The (110) surface plane of Cs₂KRhCl₆ (cesium potassium rhodium chloride) [#225] (14.9 Å film) was studied in HISS+SOC (remark: doubtful: it includes the strain energy of another functional's geometry), where its surface energy γ equals 0.2 J/m^2. The (001) surface plane of TiSi2-type TiGe₂ (4.4 Å film) was studied in LDA, where its N(E) within ~0.2 eV of E_F equals 0.788 states/eV per atom. Within PBEsol, CdHgZn₃Te₅ (cadmium mercury zinc telluride) [#160] is found to have a Debye temperature from elastic constants of 184.8 K. A neutral Zn interstitial in Ba3Pt4Zn7 [P-1] (28-atom cell, from the pure elements) was studied in PBEsol, where its formation enthalpy equals 0.5 eV. Within PBEsol, BaRuV₂O₈ (barium ruthenium vanadium oxide) [#164] is found to have a compression modulus of 75 GPa. Within PBEsol, the (100) surface of SmCoSb2 [P4/nmm] (8.6 Å film) is found to have a surface energy γ of 0.9 J/m^2. A neutral vacant In site (Va(In)) (site 2 of 4) in GaIn₂P₂As [#6] (24-atom cell, from the pure elements) was studied in r²SCAN, where its formation enthalpy equals 4.4 eV. Within r²SCAN, a neutral vacant Au site (Va(Au)) (next to 5 In and 3 Sn) in Au₄In₄Sn₃Sb (gold indium tin antimonide) [#1] (36-atom cell, from the pure elements) is found to have a formation enthalpy of 1.0 eV. Zn₃Be₂SSe₄ [#8] was studied in HSE06, where its cell parameter a equals 12.73 Å, its cell parameter along the b axis equals 3.816 Å, its lattice parameter c equals 9.379 Å, its density ρ equals 4.699 g/cm³, its ⟨d_NN⟩ equals 2.268 Å and its β angle of the conventional unit cell equals 119.3 °. Within SevenNet-0 (machine-learned potential), Pd-site Au (Au(Pd)) (site 2 of 4) in Pd-Cu-Bi compound Pd₉Cu₂Bi [#123] (1 in 18) is found to have an energy of substitution of -0.1 eV. Within r²SCAN, the (001) surface of AuAsTe [C2/m] (19.7 Å film) is found to have a surface energy γ of 0.1 J/m^2. Within HSE12, the (110) surface plane of Au-Zn-Al compound Au₂Zn₂Al [#36] (12.5 Å film) (remark: doubtful: the cells may differ in a second way, such as a distortion that only some of them made, so their differences needn't come from the stated change) is found to have an E_vac − E_F of 4.4 eV. Within PBEsol, Co-site Ir (Ir(Co)) in U-Co-Ga compound UCoGa₅ [#123] (1 in 4) is found to have a N(E) within ~0.4 eV of E_F of 0.897 states/eV per atom. The (010) surface plane of Hf₂Ti₃Ge₄ (hafnium titanium germanide) [#14] (3.4 Å film) was studied in PBEsol, where its surface energy γ equals 2.3 J/m^2. Neutral Al on the Hf site (Al(Hf)) in Hf-Pd-Ni-Al compound Hf₂PdNi₃Al₂ [#115] (32-atom cell) was studied in HISS, where its N(E) within ~0.4 eV of E_F equals 0.396 states/eV per atom. The (010) surface plane of GeS₂ [#43] (20.7 Å film) was studied in PBEsol+D3(BJ), where its E_vac − E_CBM equals 4.6 eV.